Simulation summary

| crystal | space group | case | theory | remark | result |
|---|---|---|---|---|---|
| C5H13N3O3 | P-1 | +1% biaxial strain in the (001) plane | r2SCAN+rVV10 | doubtful | effective mass of electrons 6.51 m₀ |
| Ni7GeSi6 | P4/mmm | - | DFT-PBEsol | - | density 6.798 g/cm3; nearest-neighbor distance averaged over all atoms 2.411 Å; cell length a 2.785 Å; cell parameter along the c axis 20.53 Å; average distance from the Ni site to its first coordination shell 2.507 Å |